Computed values

1. MgGeSeCl2 [P3m1]: hybrid DFT (HSE06) calculated smallest direct gap 3.24 eV, calculated band-gap energy (incl. SOC) 2.87 eV
2. MgRhSb [F-43m], (331) surface: r2SCAN+rVV10 surface energy 1.24 J/m²
3. hexagonal Bi3OZr5 [#193]: DFT (r2SCAN) calculated energy gap 0.00 eV
4. orthorhombic AlBMgO5Zn [#26]: DFT (r2SCAN) density 4.23 g/cm3, energy relative to competing phases 41 meV/atom, cohesive energy of the solid 5.71 eV/atom
5. (110)-oriented HP3-silicon disulfide surface: DFT (r2SCAN) IP 7.03 eV
6. trigonal BrI3In4MgSnTe4 [#156]: DFT (r2SCAN) volume per atom 37.6 Å³ per atom
7. (001)-oriented tetragonal Ba4F2Hf3O9 surface [#129], against: CdTe: r2SCAN+rVV10 E_vac − E_VBM (semilocal DFT) 3.67 eV, EA (semi-local DFT) -0.14 eV
8. KNaZn2H2Te2 [P21/m], neutral Zn vacancy: r2SCAN+rVV10 M_tot(with vacancy) − M_tot(pristine) 0.00 μB
9. hexagonal HfN4ScTi2 [#194]: DFT (r2SCAN) net magnetic moment μ 0.00 μB per atom
10. rhombohedral C53O [#160]: hybrid DFT (HSE06) calculated energy gap 0.73 eV
11. monoclinic Be8BiPbSi8Zr9 [#10]: DFT (r2SCAN) calculated energy gap 0.00 eV
12. ZnBeAlPN4 [P21/c], (10-1) surface: DFT (r2SCAN) surface energy 1.83 J/m²